{"formula": "Al4Te3O3", "sg": "Cm, monoclinic", "xc": "MACE-MPA-0 (machine-learned potential)", "lowest ω_opt(Γ) (< 0 if imaginary) [cm^-1]": 47.00}
{"formula": "CoCu5Ni2", "sg": "I4/mmm, tetragonal", "xc": "PBEsol", "lowest ω_opt(Γ) (< 0 if imaginary) [cm^-1]": 142.5}
{"formula": "TiVCr2N4", "sg": "Pmmm, orthorhombic", "xc": "PET-OMat-S (machine-learned potential)", "lowest ω_opt(Γ) (< 0 if imaginary) [cm^-1]": -86.93}
{"formula": "CdHg7S6Se2", "sg": "P3m1, trigonal", "xc": "Stillinger-Weber (force field)", "lowest ω_opt(Γ) (< 0 if imaginary) [cm^-1]": 20.13}
{"formula": "AuAg2In2", "sg": "I4mm, tetragonal", "xc": "PET-OMat-S (machine-learned potential)", "lowest ω_opt(Γ) (< 0 if imaginary) [cm^-1]": 50.81}
{"formula": "ordered Hg0.5Mg0.5S", "sg": "R3m, rhombohedral", "xc": "PET-OMAD-S (machine-learned potential)", "lowest ω_opt(Γ) (< 0 if imaginary) [cm^-1]": 42.77}
{"formula": "C16H15", "sg": "P-1, triclinic", "case": "at 1 GPa", "xc": "rVV10", "remark": "doubtful: the cell isn't fully relaxed", "lowest ω_opt(Γ) (< 0 if imaginary) [cm^-1]": 60.87}
{"formula": "Pt5Ge", "sg": "Cmmm, orthorhombic", "xc": "PET-OMat-S (machine-learned potential)", "lowest ω_opt(Γ) (< 0 if imaginary) [cm^-1]": 30.68}
{"formula": "CsTiI3", "sg": "P63/mmc", "xc": "MACE-MPA-0 (machine-learned potential)", "lowest ω_opt(Γ) (< 0 if imaginary) [cm^-1]": -72.41}
{"formula": "HfGeSi2O8", "sg": "P3, trigonal", "xc": "PET-OMAD-S (machine-learned potential)", "lowest ω_opt(Γ) (< 0 if imaginary) [cm^-1]": -41.15}
{"formula": "Fe2Co3PdNi2", "sg": "Cmmm", "xc": "PBEsol", "lowest ω_opt(Γ) (< 0 if imaginary) [cm^-1]": 137.7}
{"formula": "C4Cl3CoO4Ge", "sg": "R3", "case": "at 1.5 GPa", "xc": "SevenNet-l3i5+D3(BJ) (machine-learned potential)", "lowest ω_opt(Γ) (< 0 if imaginary) [cm^-1]": 57.26}
{"formula": "Sc3Ni", "sg": "Cmcm", "xc": "MACE-MPA-0 (machine-learned potential)", "lowest ω_opt(Γ) (< 0 if imaginary) [cm^-1]": 33.47}
{"formula": "Pb3Ge3S2Se4", "sg": "P-3m1", "xc": "PET-OMat-S (machine-learned potential)", "lowest ω_opt(Γ) (< 0 if imaginary) [cm^-1]": -91.24}
{"formula": "WRu8", "sg": "I4/mmm", "xc": "MACE-MPA-0 (machine-learned potential)", "lowest ω_opt(Γ) (< 0 if imaginary) [cm^-1]": 98.55}
{"formula": "TiV2Mo", "sg": "Immm, orthorhombic", "xc": "MACE-MPA-0 (machine-learned potential)", "lowest ω_opt(Γ) (< 0 if imaginary) [cm^-1]": 196.6}